Computed values

trigonal PtRb₂C₂ (space group #164), (213̄0) slab, top layer Rb, then PtC₂ by r²SCAN → surface energy 0.35 J/m2
monoclinic ZrHfO₄ (space group #7), hydrogen-fluorine pair (Hᵢ–F_O), chemically ordered alloy by HSE06 → transition level above valence band (+2/0) 3.81 eV, transition level below conduction band (+2/0) 1.78 eV, transition level above valence band (0/-2) 5.06 eV, transition level below conduction band (0/-2) 0.52 eV
orthorhombic GaYS₃ (space group #40), gallium-site vacancy by r2SCAN+rVV10 with HSE06 band edges (remark: further charges may be stable) → unpaired electrons (charge +3) 0.00, unpaired electrons (charge +1) 0.00, unpaired electrons (charge -1) 0.00, unpaired electrons (charge -2) 1, unpaired electrons (charge -3) 0.00
hexagonal CaSrP₂ (space group #189), carbon substituting for phosphorus, 4h (1/3, 2/3, z) site with z = 0.31, growth conditions minimizing the defect formation energy by r2SCAN+rVV10 with HSE06 band edges → formation energy with Fermi level at valence band top (charge +1) 2.65 eV, formation energy with Fermi level at valence band top (charge 0) 3.15 eV, formation energy with Fermi level at valence band top (charge -1) 4.12 eV